DFT results

When one Ar atom in amorphous SiBCN with 8 at.% H (Si28B24N54C8H10 model) (lowest-energy site in one cell, centered 2.98 Å from the nearest atom of the pristine glass, shortest contact Ar–H 2.99 Å) is calculated with r2SCAN+rVV10 (remark: not checked against measurements; the glass is a bond-switching model), the E_sol (vs. free gas, < 0 if bound) is -0.31 eV and the zero-point vibrational energy (ZPVE) correction to the solution energy is 0.01 eV.
When a P_i center in TiAl (P4/mmm) (lowest-energy site, P coordinated by 4 Ti and 2 Al, P from PH3 with H2 as by-product) is calculated with PBEsol on rescaled r2SCAN geometries (remark: not checked against measurements; run without spin, though r2SCAN would give the crystal moments), the dissolution energy neglecting zero-point vibrations is 0.62 eV and the solution energy including r2SCAN zero-point energy is 0.47 eV.
When one triplet O2 molecule in amorphous silicon oxycarbide with 9% C and no H (modelled as Si42C10O64) (at one cell's lowest site, centred 3.08 Å from the nearest atom of the undisturbed glass, closest contact O to O 3.04 Å) is calculated with PBE0-D3(BJ) on r2SCAN+rVV10 geometries (remark: not checked against measurements; the glass is a bond-switching model; the search can miss sites where the gas takes an electron or reacts), the E_sol (vs. free gas, < 0 if bound) is -0.23 eV.
When an O_i center in Ti5Si3 (P63/mcm) (preferred site, O with 6 Ti nearest neighbors, H2O as O source and H2 as by-product) is calculated with RPBE on rescaled r2SCAN geometries (remark: not checked against measurements), the dissolution energy neglecting zero-point vibrations is -2.47 eV and the solution energy including r2SCAN zero-point energy is -2.70 eV.
We ran RPBE on r2SCAN geometries on a Cu_Al center in RuAl (Pm-3m) (remark: not checked against measurements) and found that its Cu impurity formation energy, referenced to bulk Cu and bulk Al is 2.22 eV.
We ran PBEsol on r2SCAN geometries on Au on Ni's site in NiSi (Pnma) (remark: not checked against measurements) and found that its Au impurity formation energy, referenced to bulk Au and bulk Ni is 1.76 eV.
When Si on Zr's site in Zr (P63/mmc) is calculated with PBEsol on r2SCAN geometries (remark: not checked against measurements), the E_sol(Si) vs. bulk Si is -1.23 eV.
When one H2 molecule in amorphous Ga2O3 (at one cell's lowest site, centred 2.31 Å from the nearest atom of the undisturbed glass, closest contact H to O 2.18 Å) is calculated with r2SCAN on r2SCAN+rVV10 geometries (remark: not checked against measurements; a learned potential made the glass; for the intact gas, which may also react with the glass; a lower site may be missing), the E_sol (vs. free gas, < 0 if bound) is 0.39 eV.
When an extra Mg atom in amorphous sp²-bonded BN (charge +2, Fermi level at mid-gap, mean over cells' lowest sites) is calculated with PBEsol on r2SCAN geometries (remark: not checked against measurements; the glass is a bond-switching model; the glass settled further in some cells), the incorporation energy with respect to bulk Mg is -0.24 eV and the solution energy relative to a free magnesium atom is -1.96 eV.
We ran r2SCAN on r2SCAN+rVV10 geometries on one Cl2 molecule in CH2-bridged OSG (SiCOH) with CH2 at 25% of the bridging sites (modeled as Si32C16O48H32) (lowest-energy site in one cell, centered 3.25 Å from the nearest atom of the pristine glass, shortest contact Cl–O 2.90 Å) (remark: not checked against measurements; the glass is a bond-switching model; for the intact gas, which may also react with the glass) and found that its E_sol (vs. free gas, < 0 if bound) is -0.31 eV.
When an added Cu atom in a-CaMgSi2O6 (charge state 0, averaged over the lowest-energy site in each cell) is calculated with DD-PBE0 on r2SCAN geometries (remark: not checked against measurements; a learned potential made the glass), the solution energy relative to a free copper atom is -0.17 eV.
We ran PBE0-D3(BJ) on r2SCAN+rVV10 geometries on one triplet O2 molecule in OSG network (SiCOH) of composition Si27C18O45H54 with 1.5 silicon atoms per CH3 group (lowest-energy site in one cell, centered 2.62 Å from the nearest atom of the pristine glass, shortest contact O–H 2.61 Å) (remark: not checked against measurements; the glass is a bond-switching model; the search can miss sites where the gas takes an electron or reacts) and found that its E_sol (vs. free gas, < 0 if bound) is -0.14 eV.
We ran r2SCAN+rVV10 on rescaled r2SCAN geometries on O at a vacancy trap on the Al sublattice of TiAlN2 (I41/amd) (O next to 2 Al and 3 Ti and 1 N, host N displaced off the lattice sites, including the vacancy's formation, O taken from H2O with release of H2, removed Al referred to the pure element) (remark: not checked against measurements; a site further from the vacancy may bind it more) and found that its dissolution energy neglecting zero-point vibrations is 4.17 eV and its solution energy including r2SCAN zero-point energy is 3.96 eV.
When a Co_Zr center in ZrN (Fm-3m) (rich limits from the elemental reference phases or the onset of spontaneous vacancy formation, neglecting secondary compound phases) is calculated with PBEsol on r2SCAN geometries (remark: not checked against measurements), the E_sol(Co), Zr-rich, μ_Co = E_bulk(Co) is 4.04 eV and the E_sol(Co), N-rich, μ_Co = E_bulk(Co) is 1.07 eV.
We ran RPBE on rescaled r2SCAN geometries on a F_i center in TaN (P-6m2) (lowest-energy site, F coordinated by 3 Ta and 6 N, F from HF with H2 as by-product) (remark: not checked against measurements) and found that its dissolution energy neglecting zero-point vibrations is 4.23 eV and its solution energy including r2SCAN zero-point energy is 4.24 eV.
When Ru on C's site in TiC (Fm-3m) (rich limits set by the pure elements or spontaneous vacancies, ignoring other compounds) is calculated with RPBE on r2SCAN geometries (remark: not checked against measurements), the E_sol(Ru), Ti-rich, μ_Ru = E_bulk(Ru) is 5.12 eV and the E_sol(Ru), C-rich, μ_Ru = E_bulk(Ru) is 5.62 eV.